Formula	Symmetry	Method	Result
Ti₂CrB₆	P6/mmm, No. 191	DFT (r2SCAN)	site moments (Cr) 2.00 μB
C₁₄H₃₂Gd₂O₂₈	P-1, No. 2	r2SCAN+rVV10	site moments (Gd) 6.88 μB